First-principles data

Formula & Space group & Method & Computed energy gap [eV] \\
\hline
Cd$_{2}$Mg$_{3}$S$_{4}$Se$_{2}$Zn & P1 & GW (G₀W₀@r2SCAN) & 3.68 \\